* ZnSnS₂, two-dimensional structure: r2SCAN computed minimum direct energy gap 2.300 eV
* Sn₂Si₄C₅Ge (space group Pm, monoclinic), +1.2% strain applied along the [100] axis: PBEsol cell volume per atom 13.3 Å3/atom
* InGaN2 (space group R-3m), at 4 GPa: optB88-vdW lowest zone-center optical phonon frequency (negative if imaginary) 125.1 cm^-1
* ordered Ga₀.₅Al₀.₅N (space group P3m1, trigonal): HSE06 computed minimum direct energy gap 4.225 eV
* SnSi₅C₆ (space group P3m1, trigonal): PBEsol lattice parameter a 3.160 angstrom, cell parameter along the c axis 15.58 angstrom, theoretical density 4.083 g/cc, average nearest-neighbor distance 1.897 angstrom, shortest bond length from Sn to its first coordination sphere 2.047 angstrom, longest Sn bond length in the first coordination shell 2.191 angstrom
* Hf3CrC2N2 (space group P4mm), -0.5% biaxial strain in the (001) plane: PBE (001) out-of-plane strain 0.190 %
* HfPtSe₄ (space group P2/m, monoclinic): PET-OMat-S+D3(BJ) (machine-learned potential) cell volume per atom 22.6 Å3/atom
* NbVN₂ (space group Pmm2, orthorhombic), +2.25% equibiaxial strain in (001), other strain components zero: PET-OMat-S (machine-learned potential) strain energy 24.26 meV atom⁻¹, avg. in-plane stress (+ = tension) 16.50 GPa